Simulation summary

TiRh2Cd [P4/mmm] by r²SCAN -> Bader partial charge averaged over Ti sites 1.55 e, Bader partial charge averaged over Rh sites -0.92 e, Bader partial charge averaged over Cd sites 0.28 e
Ir3Ti2Y [P4/mmm] by r²SCAN -> Bader partial charge averaged over Y sites 1.59 e, Bader partial charge averaged over Ti sites 1.60 e, Bader partial charge averaged over Ir sites -1.60 e